Calculated properties

HfO2/SiO2/Si(110), O atom (bonded to 2 Si at 1.67 to 1.71 Å with an angle of 121°; 2.6 Å from the defect's centre; 0.9 Å into the amorphous SiO2 from the Si/SiO2 interface at the channel's upper face) at an O vacancy (charge 0; 2.2 Å into the amorphous SiO2 from the SiO2/HfO2 interface nearest the channel's upper face) in a stack by r2SCAN ΔSCF on HSE06 geometries (remark: atoms' shifts narrowly missed their lab check; one small model of the interface) → core-level O 1s binding-energy shift (relative to the mean line inside the amorphous SiO2 on the channel's upper face without the defect) -1.80 eV
the gas-phase addition MoO2Cl2 + N2H4 → MoO(NH2NH)(OH)Cl2 by ωB97M-V//ωB97X-D3(BJ) (remark: not checked against measurements) → reaction enthalpy at 298 K -45.0 kJ/mol, Gibbs energy of reaction at 100 °C and 1 bar 21.3 kJ/mol, Gibbs energy of reaction at 200 °C and 1 bar 38.9 kJ/mol, Gibbs energy of reaction at 300 °C and 1 bar 56.2 kJ/mol, Gibbs energy of reaction at 400 °C and 1 bar 73.2 kJ/mol